Computed values

1. hexagonal La2O3 [No. 164], C atom occupying a La lattice site, total magnetic moment 1 μB for q = +2 and 0 μB for q = +1: DD-r2SCAN (remark: the same atoms are lower as another defect; the host itself traps this carrier about as well) (2+/+) charge transition level above the VBM 1.09 eV, (2+/+) charge transition level below the CBM 4.94 eV
2. t-HfO2, interstitial Co: G0W0@r2SCAN + r2SCAN relaxation energies (remark: a lower state may be missing; less sure for a partly filled d or f shell; the host's gap may be too narrow; not converged with the cell's size; not checked against measurements) (6+/5+) charge transition level above the VBM 1.50 eV, (5+/3+) charge transition level above the VBM 2.23 eV